DFT results

[r²SCAN] SrCoGa5 [#123], La_Sr defect, substitution level 1/4: density of states N(E) averaged over approximately EF ± 0.4 eV = 0.369 states/eV per atom
[r²SCAN] Ag2GeS3 [Cm], Cd substituting for Ag, 1 in 12: unit cell dimension a = 6.984 angstrom, unit-cell edge length b = 11.77 angstrom, length of lattice vector c = 6.598 angstrom, doped-site bond distance d_avg, averaged over the 4 nearest neighbours = 2.558 angstrom, change in average atomic volume = 0.986 %